First-principles data

* a-InGaZnO4 at a low density of 5.53 g/cm³, Zn atom (neighbours O at 1.89, 2.00 and 2.00 Å; H at 1.66 Å; nearest metal Zn at 2.79 Å; 1.66 Å from the defect) at two interstitial H from a split H2 (charge 0; as one H on metal and a hydroxyl; the metals nearest to either H are Zn at 1.7 Å, Zn at 1.7 Å, Zn at 2.3 Å, Ga at 2.4 Å and Ga at 2.6 Å): r²SCAN (remark: not checked against measurements; a learned potential made the glass; with the core hole its sign may differ) Zn 1s binding energy shift in the initial-state approximation, relative to the Zn mean in the pristine film 0.15 eV, initial-state chemical shift of the Zn 1s XPS binding energy from the same atom's defect-free value 0.07 eV
* beta-Ga2O3 [C2/m], K on Ga's site, charge +2, spin 2, on the Ga site with 4 O at a mean 1.84 Å, about C1 symmetry, nucleus: O with 2 Ga at 1.87 to 1.96 Å and 1 K at 2.36 Å, 3.69 Å from the atom with the most spin: HSE06 (remark: a lower, rearranged state exists; the ground state is unsure) ¹⁷O isotropic hyperfine coupling constant -15.0 MHz, anisotropic ¹⁷O hyperfine coupling constant b (A∥ = a + 2b) -30.9 MHz, ¹⁷O nuclear quadrupole coupling e²Qq/h -13.0 MHz, EFG asymmetry parameter η 0.72, atomic spin population (Voronoi partitioning) 0.814 electrons, s-projected spin magnetization within the atom's PAW sphere 0.013 electrons
* ruthenium monosilicide [Pm-3m], Na solute, Δμ_i ≤ 0 and vacancy E_f ≥ 0 as the only bounds on the rich limits, no limits from other compounds: RPBE on r2SCAN geometries (remark: not checked against measurements) activation energy for interstitial diffusion at equilibrium under Ru-rich conditions, referenced to the most stable site 9.02 eV, activation energy for interstitial diffusion at equilibrium under Si-rich conditions, referenced to the most stable site 8.55 eV
* reaction Ir(cod)(Cp)* → Ir(Cp)* + cod* on Ir(211) precovered with 7.7 O per nm², 1.82 nm² cell, cod: 1,5-cyclooctadiene: optB88-vdW//rev-vdW-DF2 (remark: the same calculation in rev-vdW-DF2 missed its lab check on clean surfaces' barriers; any barrier to entering the layer is left out) energy of the activated complex relative to the reactant in the gas phase -0.64 eV
* slab model of the orthorhombic Pca21 HfO2 (111) surface (free-standing, 6 cation layers), polar axis c, with 1 × (OH⁻ added on the positive face and H⁺ added on the negative face), doped with 1 Si for Hf per 45 Å² cell, dopants in the outermost cation layer at the polarization's negative face: LDA on r2SCAN+rVV10 geometries (remark: the same calculation in r2SCAN+rVV10 missed its lab check; includes a lasting rearrangement of the host) dopant segregation energy referenced to the film's central layers (negative when segregation is favoured) -1.327 eV per Si
* HfF4 (-111), top Hf atom (originally bonded to 6 F) carrying 3 NMe2 (the surface has 3 F fewer), lateral cell area of 1.78 nm²: r2SCAN+rVV10 (remark: a state may be metastable) atomic charge of Hf from Bader analysis 2.59 e, Σq_Bader over the ligands -1.53 e, outward shift of the Hf atom 0.10 Å, length of the shortest bond between Hf and a surface atom 2.18 Å, number of surface bonds retained by the Hf atom 3
* low-cristobalite SiO2 (101) facet terminated by single silanols at 4.9/nm², O atom (in C5H14OSbSeSi; bonded to C and Sb; accepting an H bond from O) of the adsorbed product of the step O-Sb(OEt)2* + Se(SiMe3)2 → O-Sb(OEt)(Se(SiMe3))* + SiMe3(OEt) (earlier: Sb(OEt)3 binds at O-H and loses OEt as EtOH), surface concentration Γ = 0.61 nm⁻²: r2SCAN on r2SCAN+rVV10 geometries (remark: the product may have lower forms) Bader atomic charge q(O) in the electronic ground state -1.18 e
* diamond(001)-2×1 with the rest of the surface covered by H, reaction BH2* → BH* + H* (decomposition of an adsorbed fragment; the group's H moves to a surface C atom that is bonded to its site) at the two atoms of one dimer (C-BH2 and bare C), 1.01 nm² slab cell: HSE06-D3(BJ)//r2SCAN+rVV10 (remark: not checked against measurements; other bonds change too; the surface rearranged as it relaxed) ΔE_rxn 0.22 eV
* oxidation of the Si–Si bond in the silicon cluster model SiF3-SiH3 by ClO⁻ in aqueous solution, explicit solvation by 3 extra waters, 1 molar etchant, oxidation in more than one elementary step: LC-ωPBE-D3(BJ)/SMD//B3LYP-D4 (remark: this method missed its lab check; the change with temperature is unreliable; only the oxidant's O transfer was searched, and its Cl transfer may be much faster) log₁₀(k_TST/s⁻¹) per bond (80 °C, [etchant] = 1 M) 3.1
* a-HfO2 (6.7 F/nm²), surface Hf atom (bonded to 6 O, and to O of the adsorbate; 3.9 Å below the adsorbate-free surface's top heavy atom) beside intact adsorbed HCOOH, surface concentration Γ = 0.84 nm⁻²: r2SCAN+rVV10 (remark: one small patch, and a learned potential made the glass; the surface is metastable, as it has a lower form; at best metastable, as a reacted form is lower; a bond of the surface opens) Hf-O bond length (min) 2.06 Å, d_max(Hf–O) 2.27 Å, Hf–O bond length to the adsorbate 2.23 Å
* Ge(110), with one H on each top Ge atom, after adsorbing 26.5 O per nm², removal of one surface atom as GeO(g), 1.36 nm² cell: r2SCAN+rVV10 (remark: not checked against measurements; a rebuilt layer, which a real surface needn't reach; an upper bound) E_rem, lowest value among the sites found, any ligands sourced from the surface 2.91 eV
* amorphous InGaZnO_x (In/Ga/Zn molar ratio 1/1/2), O atom (bonded to 3 In and 1 Zn; 2.68 Å from the defect) at interstitial H (charge -1; as a hydroxyl; nearest metals Zn at 2.4 Å, In at 2.6 Å, In at 2.7 Å, Ga at 2.9 Å and Zn at 2.9 Å): HSE06 on r2SCAN geometries (remark: such values missed their lab check; a learned potential made the glass; it may ionize in a larger cell; metals trap two of the electrons, and in HSE06 such forms are almost never as stable as charge +1; includes a lasting rearrangement of the glass; the sign means little, as η is near 1) nuclear quadrupole coupling constant C_Q of ¹⁷O 1.52 MHz